DFT results

When Hf2OsRhP2 in No. 11 (wavelength: 633, thickness: 10) is calculated with r2SCAN, from the optical spectrum, the ħω_p (Drude) is 2.34 eV.

We ran r2SCAN, from the optical spectrum on TaNbReB in Amm2 (wavelength: 633, thickness: 10) and found that its ħω_p (Drude) is 3.42 eV.

We ran r2SCAN, from the optical spectrum on FeWN2 in No. 194 (wavelength: 633, thickness: 10) and found that its ħω_p (Drude) is 3.06 eV.

We ran r2SCAN, from the optical spectrum on Hf4NiIr3 in Amm2 (wavelength: 633, thickness: 10) and found that its ħω_p (Drude) is 3.64 eV.